With r2SCAN+rVV10, we obtain for TaNbCo4 in P-6m2 a density of states within about 0.4 eV of the Fermi level of 1.196 states/eV per atom, a spin polarisation near the Fermi level of -15.69 % and a largest spin moment on one atom of 1.733 μB.
Calculations on substitutional As on the N site (site 1 of 3) in Hf6CN5 in R-3 (substitution level 1/20) with r2SCAN yield a density of states within about 0.4 eV of the Fermi level of 0.208 states/eV per atom.
With MS1, we obtain for CuZnAs in Cmc2_1 a density of states within about 0.4 eV of the Fermi level of 0.109 states/eV per atom.
Calculations on a neutral Ta vacancy in ZrTa2 in Fd-3m (simulation box of 24 atoms) with PBEsol yield a density of states within about 0.4 eV of the Fermi level of 1.306 states/eV per atom.
Calculations on Sc2Ga2Al in P4/mbm with r2SCAN yield a density of states within about 0.4 eV of the Fermi level of 0.449 states/eV per atom.
With r2SCAN+SOC, we obtain for a neutral Pt vacancy (site 3 of 3) in Ca2Pt4CuGe3 in P-4m2 (simulation box of 30 atoms) a density of states within about 0.4 eV of the Fermi level of 0.461 states/eV per atom.
With HSE06, we obtain for a neutral Co vacancy (site 1 of 2) in martensitic NbCo2Sn (simulation box of 32 atoms) a density of states within about 0.4 eV of the Fermi level of 0.272 states/eV per atom, a spin polarisation near the Fermi level of 78.06 %, a net spin moment of the cell of 20.94 μB and a largest spin moment on one atom of 1.596 μB.
With HSE06, we obtain for substitutional Mg on the Pt site in L12 VPt3 (substitution level 1/24) a density of states within about 0.4 eV of the Fermi level of 0.406 states/eV per atom, a spin polarisation near the Fermi level of 26.80 %, a net spin moment of the cell of 12.6 μB and a largest spin moment on one atom of 1.907 μB.
With HSE06, we obtain for Ca3Au9Sn2 in C2/m a density of states within about 0.4 eV of the Fermi level of 0.301 states/eV per atom.
Calculations on substitutional La on the vanadium site in tetragonal rutile vanadium dioxide (substitution level 1/8) with PBEsol yield a density of states within about 0.4 eV of the Fermi level of 0.452 states/eV per atom, a spin polarisation near the Fermi level of 72.71 %, a net spin moment of the cell of 5.999 μB and a largest spin moment on one atom of 1.089 μB.
With PBEsol, we obtain for F substituting for O in Zr5Pb3O in P63/mcm (1 in 4) a density of states within about 0.4 eV of the Fermi level of 0.575 states/eV per atom.
Calculations on a neutral Zn vacancy in Sr4Zn in Pm-3m (simulation box of 35 atoms) with r2SCAN yield a density of states within about 0.4 eV of the Fermi level of 1.251 states/eV per atom.
With PBEsol, we obtain for ZrW2CrMo2N6 in P312 a density of states within about 0.4 eV of the Fermi level of 0.490 states/eV per atom.
Calculations on substitutional Mn on the Cu site (site 3 of 6) in Pt2NiCu5 in P-4m2 (10% Mn substitution) with PBEsol yield a density of states within about 0.4 eV of the Fermi level of 0.716 states/eV per atom, a spin polarisation near the Fermi level of -6.11 %, a net spin moment of the cell of 4.704 μB and a largest spin moment on one atom of 3.643 μB.
Calculations on Ir4Ni2Pd3 in Immm with r2SCAN+rVV10 yield a density of states within about 0.4 eV of the Fermi level of 1.406 states/eV per atom and an energy of mixing from Ir4Ni5 and Ir4Pd5 in the I4/mmm structure of 33.15 meV/atom.
With r2SCAN+D3(BJ), we obtain for Sn2S3Te in Pm a density of states within about 0.4 eV of the Fermi level of 0.149 states/eV per atom.
With LDA, we obtain for substitutional As on the In site in phi-AgIn2 (substitution level 1/16) a density of states within about 0.4 eV of the Fermi level of 0.375 states/eV per atom.
Calculations on a neutral Ni-on-Pt antisite in FeCoPtNi in I-4m2 (32-atom cell) with r2SCAN yield a density of states within about 0.4 eV of the Fermi level of 0.719 states/eV per atom, a spin polarisation near the Fermi level of -61.07 %, a net spin moment of the cell of 48.2 μB and a largest spin moment on one atom of 3.183 μB.
Calculations on Ti2Cu2Al11Ga in C2/m (middle dopant pair) with PBEsol yield a density of states within about 0.4 eV of the Fermi level of 0.365 states/eV per atom.
Calculations on Ti3PtSe6 in R-3 with vdW-DF2 (remark: doubtful: the average over energy may be far from the value at the Fermi level itself, and can even change the other way) yield a density of states within about 0.4 eV of the Fermi level of 0.584 states/eV per atom.
Calculations on RuSnSe in P2_1/c with r2SCAN yield a density of states within about 0.4 eV of the Fermi level of 0.704 states/eV per atom.
Calculations on a neutral Pt vacancy (11-fold site) in Pt5AlSn in P4/mmm (simulation box of 28 atoms) with vdW-DF-cx yield a density of states within about 0.4 eV of the Fermi level of 0.497 states/eV per atom.
Calculations on substitutional Cd on the Mn site in VMn2Al5 in I4/mmm (substitution level 1/8) with r2SCAN (remark: doubtful) yield a density of states within about 0.4 eV of the Fermi level of 0.439 states/eV per atom, a spin polarisation near the Fermi level of -22.98 %, a net spin moment of the cell of 15.38 μB and a largest spin moment on one atom of 2.994 μB.
Calculations on NbMoPt2Al4 in Pmm2 with TASK yield a density of states within about 0.4 eV of the Fermi level of 0.556 states/eV per atom.
Calculations on Se substituting for P in Cu5AlP in P4/mmm (1 in 4) with r2SCAN-L yield a density of states within about 0.4 eV of the Fermi level of 0.323 states/eV per atom.
Calculations on Ta3Pt in Pm-3n with optPBE-vdW yield a density of states within about 0.4 eV of the Fermi level of 1.007 states/eV per atom.
Calculations on WPt6Ag in P4/mmm with LAK yield a density of states within about 0.4 eV of the Fermi level of 0.634 states/eV per atom.
With LDA, we obtain for Ba6GaSb2 in P-62m a density of states within about 0.4 eV of the Fermi level of 0.943 states/eV per atom.
Calculations on a neutral W antisite on the Ta site (site 1 of 3) in Ta3NbW2Ru2 in Pmm2 (simulation box of 32 atoms) with HSE06 yield a density of states within about 0.4 eV of the Fermi level of 0.327 states/eV per atom.
Calculations on a neutral Ag vacancy in Mg5AgZn2 in Fmmm (32-atom cell) with HSE06 yield a density of states within about 0.4 eV of the Fermi level of 0.288 states/eV per atom.
With r2SCAN, we obtain for Fe substituting for Cu (site 3 of 3) in Y4CoCu3 in Pmm2 (1 in 12) a density of states within about 0.4 eV of the Fermi level of 0.832 states/eV per atom.
Calculations on a neutral Ni vacancy (7-fold site) in SrNi3Si2 in P6_3/mmc (simulation box of 36 atoms) with r2SCAN yield a density of states within about 0.4 eV of the Fermi level of 0.460 states/eV per atom.